First-principles data

Formula	Symmetry	Case	Method	Remark	net spin moment [μB per atom]
NiPt5Mn4	P4/mmm	at 1.5 GPa	DFT-PBEsol	doubtful	1.56
C4H12CuN2O4	P21/c	at 2 GPa	DFT-r2SCAN	-	0.04
Zn2Au4MnTi	P4/mmm	-	DFT (LDA)	-	0.47
RuSrBa2O6	R-3	-	PBEsol+SOC	-	0.20
EuBa2Sb2	P-3m1	-	DFT-HSE06	-	1.40
Co7W	Fm-3m	-	DFT-r2SCAN	-	1.10
Pd2Co5Pt3	P3m1	-	DFT-PBEsol	-	1.07
CeAg3Bi2	P-3m1	-	rMS-RPBEl	-	0.17